r²SCAN predicts that Rb$_2$CuAgZn$_2$Se$_4$ (space group C2/m, monoclinic) (-0.8% uniaxial deformation along [100]) has a lowest optical phonon frequency at Γ (imaginary shown as negative) of 23.08 cm^-1, a direction-averaged optical dielectric constant of 5.027 and a zero-frequency electronic refractive index (directional average) of 2.242. rVV10 gives InSb$_3$SeTe$_5$ (space group R3m, rhombohedral) a lowest optical phonon frequency at Γ (imaginary shown as negative) of 19.01 cm^-1. r²SCAN gives Mg$_5$SSe$_4$ (space group I4/mmm, tetragonal) (-1.5% (001) biaxial strain) a lowest optical phonon frequency at Γ (imaginary shown as negative) of 69.74 cm^-1, a direction-averaged optical dielectric constant of 5.577, a zero-frequency electronic refractive index (directional average) of 2.361 and a birefringence n$_∥$ − n$_⊥$ relative to the optic axis of 0.009. WC gives HfCuRhIn (space group F-43m, cubic) a lowest optical phonon frequency at Γ (imaginary shown as negative) of 110.2 cm^-1. PET-MAD-S 1.6 (machine-learned potential) gives BaHgAsH (space group P4/nmm) (-0.5% biaxial strain in the (001) plane) a lowest optical phonon frequency at Γ (imaginary shown as negative) of 38.66 cm^-1. r²SCAN predicts that CsRb$_3$K$_2$As$_2$ (space group P3m1, trigonal) (P = 1 GPa) has a lowest optical phonon frequency at Γ (imaginary shown as negative) of 39.22 cm^-1. PBEsol gives PdWP$_2$ (space group P6$_3$/mmc, hexagonal) a lowest optical phonon frequency at Γ (imaginary shown as negative) of 73.27 cm^-1, a phonon resistivity ρ$_{ph}$ perpendicular to c at T = 300 K of 56.38 μΩ cm, a phonon-limited resistivity along the c axis at 300 K of 41.89 μΩ cm, a λ$_e$-ph of 0.487 and an electronic mean free path ℓ at 300 K of 5.812 nm. HSE06+D3 gives LaHBr2 (space group R3m) a lowest optical phonon frequency at Γ (imaginary shown as negative) of 94.46 cm^-1. PET-OMAD-S (machine-learned potential) predicts that Ba$_2$Al$_3$Si (space group P-6m2, hexagonal) has a lowest optical phonon frequency at Γ (imaginary shown as negative) of 70.03 cm^-1. PET-OMAD-S (machine-learned potential) gives MgCd$_4$Se$_5$ (space group R3m, rhombohedral) a lowest optical phonon frequency at Γ (imaginary shown as negative) of 23.05 cm^-1. PET-OMat-S (machine-learned potential) predicts that Pt$_3$RhCu$_2$Al$_6$ (space group I4mm, tetragonal) (-2% (001) biaxial strain) has a lowest optical phonon frequency at Γ (imaginary shown as negative) of 53.42 cm^-1. r2SCAN+D3(BJ) predicts that TiMo$_3$S$_2$Se$_6$ (space group P3m1, trigonal) has a lowest optical phonon frequency at Γ (imaginary shown as negative) of 17.30 cm^-1. HSE06+D3(BJ) predicts that CH$_5$NO$_2$ (space group Pc, monoclinic) (P = 3 GPa) has a lowest optical phonon frequency at Γ (imaginary shown as negative) of 56.69 cm^-1. PET-MAD-S 1.6 (machine-learned potential) predicts that Li$_2$Ag$_2$TiS$_4$ (space group C222, orthorhombic) has a lowest optical phonon frequency at Γ (imaginary shown as negative) of -157.5 cm^-1. HSE06 gives HfZrTi$_2$As$_2$ (space group I4mm, tetragonal) a lowest optical phonon frequency at Γ (imaginary shown as negative) of 105.3 cm^-1. SevenNet-0 (machine-learned potential) gives TaSi$_2$ (space group Fddd, orthorhombic) ([100]–[001] shear strain: +2.25%) a lowest optical phonon frequency at Γ (imaginary shown as negative) of 94.30 cm^-1.